Computed values

Crystal  Symmetry  Case  Theory  Electron affinity [eV]
(10$\bar{1}$0) InGa$_{5}$P$_{3}$As$_{3}$ surface  P31m  12.0 Å thin film  r2SCAN  3.87